Computed values

Task: estimate the r2SCAN result for Y2RuCu (P4/mmm).
Answer: intraband plasma frequency 4.97 eV, root-mean-square Fermi velocity 5.24 ×10⁵ m/s, resistivity–mean free path product (ρλ) 11.5 ×10⁻¹⁶ Ω m², minimum unscreened plasma frequency 4.57 eV, maximum Drude plasma frequency 5.67 eV and resistivity × MFP along the best axis 10.0 ×10⁻¹⁶ Ω m²

Q: What does r²SCAN+rVV10 give for trigonal ordered Cs0.5Rb0.5ZnAs (P-3m1)?
A: The EFG Vzz (Cs) is -15.5 ×10²¹ V/m², the quadrupole asymmetry parameter for cesium is 0.00, the Cs quadrupolar coupling magnitude is 1.29 MHz, the highest nuclear quadrupole resonance frequency of cesium is 0.276 MHz, the EFG Vzz (Rb) is -5.36 ×10²¹ V/m² and the quadrupole asymmetry parameter for rubidium is 0.00.

Q: What does r²SCAN+rVV10 give for monoclinic C20H14F2 (P2_1/c)?
A: The mean atomic volume is 9 Å³/atom.

Task: estimate the r2SCAN result for tetragonal La4O2Sn3Sr2 (I4/mmm).
Answer: tin 5p occupation number per atom 3.4, occupied Sn 5p band center relative to the Fermi level -1.15 eV, oxygen 2p occupation number per atom 4.8 and occupied O 2p band center relative to the Fermi level -4.40 eV

Q: What does r2SCAN give for trigonal In6Mg10Zn (P-31m)?
A: The partial DOS of Zn 3d states at EF per eV and Zn atom is 0.005, the partial DOS of In 5s states at EF per eV and In atom is 0.091 and the partial DOS of In 5p states at EF per eV and In atom is 0.68.

Q: What does r²SCAN+rVV10 give for orthorhombic molybdenum(VI) fluoride (MoF6) (Pnma)?
A: The average QTAIM charge of Mo is 3.25 e and the average QTAIM charge of F is -0.54 e.

Task: estimate the r²SCAN+U+rVV10 result for KBiCuBr6 (C2).
Answer: mean atomic volume 33 Å³/atom

Task: estimate the r2SCAN result for orthorhombic Ge3IrMn2Sc3 (Amm2).
Answer: bulk elastic modulus 111 GPa

Task: estimate the r²SCAN+rVV10 result for Ba3Pd4Bi2As2 (P-3m1).
Answer: bismuth 6p occupation number per atom 3.6, occupied Bi 6p band center relative to the Fermi level -2.86 eV, arsenic 4s occupation number per atom 1.7, occupied As 4s band center relative to the Fermi level -10.36 eV, arsenic 4p occupation number per atom 4.3 and occupied As 4p band center relative to the Fermi level -2.31 eV

Q: What does r2SCAN give for monoclinic CaK2O12Pu3 (C2/m)?
A: The CBM effective mass is 6.20 m0.

Q: What does r²SCAN+rVV10 give for orthorhombic Ba3InSb3 (Pnma)?
A: The hole effective mass along b is 0.23 m0, the hole effective mass along c is 0.70 m0 and the mh* (∥ a) is 1.1 m0.

Q: What does r²SCAN+rVV10 give for orthorhombic lead bromide chloride (PbBrCl) (Pnma)?
A: The electron effective mass along [100] is 0.49 m0, the conduction-band effective mass along b is 0.52 m0 and the electron effective mass along [001] is 0.86 m0.

Q: What does r²SCAN+rVV10 give for monoclinic C5H4BrClCuN (P2_1/c)?
A: The Cu quadrupolar coupling magnitude is 28.9 MHz, the highest nuclear quadrupole resonance frequency of copper is 15.1 MHz, the EFG Vzz (Br) is -16.3 ×10²¹ V/m², the quadrupole asymmetry parameter for bromine is 0.97, the Br quadrupolar coupling magnitude is 122 MHz and the highest nuclear quadrupole resonance frequency of bromine is 70.0 MHz.

Task: estimate the r²SCAN with spin–orbit coupling result for monoclinic ordered Sn0.5Ge0.5I2 (P2/m).
Answer: valence-band spin splitting Δv 0.00 meV, valence-band spin-splitting coefficient α 0.00 eV Å, conduction-band spin splitting Δc 0.00 meV and conduction band spin splitting parameter αc 0.00 eV Å

Task: estimate the r2SCAN result for cubic CoGaNiZr (F-43m).
Answer: volume-specific absorption cross-section σ_abs/V of a small sphere in H₂O (400–700 nm) 11 μm²/μm³ and volume-specific absorption cross-section σ_abs/V of a small sphere in H₂O (700–1350 nm) 2.9 μm²/μm³

Q: What does r²SCAN+rVV10 give for monoclinic At4CaYb (P2/m)?
A: The crystal density is 6.85 g/cm3 and the ΔHf (incl. SOC) is -1.358 eV per atom.

Task: estimate the r²SCAN+rVV10 result for triclinic C8H6ClN3O2S4 (P-1).
Answer: ratio of bulk to shear moduli (K/G) 2.57, longitudinal sound velocity 3.29 km/s, transverse sound velocity 1.66 km/s, mean sound speed 1.87 km/s, TD 235 K and lower limit of lattice thermal conductivity 0.66 W/mK

Task: estimate the r²SCAN+rVV10 result for monoclinic CeK2SrTe4 (P2/m).
Answer: EFG Vzz (Sr) 1.63 ×10²¹ V/m², quadrupole asymmetry parameter for strontium 0.53, Sr quadrupolar coupling magnitude 12.0 MHz and highest nuclear quadrupole resonance frequency of strontium 1.95 MHz

Task: estimate the r2SCAN result for monoclinic Ni2Y4Zn3 (P2/m).
Answer: C46 -6.9 GPa

Q: What does r²SCAN+rVV10 give for C20H32CdN4O6S2 (P-1)?
A: The ratio of bulk to shear moduli (K/G) is 2.22, the longitudinal sound velocity is 3.83 km/s, the transverse sound velocity is 2.03 km/s, the mean sound speed is 2.27 km/s, the TD is 329 K and the lower limit of lattice thermal conductivity is 1.0 W/mK.

Q: What does r2SCAN give for hexagonal As2IrSc6 (P-62m)?
A: The bulk elastic modulus is 92 GPa.

Task: estimate the r2SCAN result for orthorhombic NiP2Ti (Pnma).
Answer: real dielectric function ε1(633 nm) 3.6 and imaginary permittivity ε″ at 633 nm 18

Task: estimate the r2SCAN result for tetragonal Al4FeIr3 (P4/mmm).
Answer: intraband plasma frequency 4.73 eV, root-mean-square Fermi velocity 7.06 ×10⁵ m/s, resistivity–mean free path product (ρλ) 17.4 ×10⁻¹⁶ Ω m², minimum unscreened plasma frequency 3.92 eV, maximum Drude plasma frequency 5.09 eV and resistivity × MFP along the best axis 15.3 ×10⁻¹⁶ Ω m²

Q: What does r2SCAN give for monoclinic Ag2Au4In3 (C2/m)?
A: The mean atomic volume is 20 Å³/atom.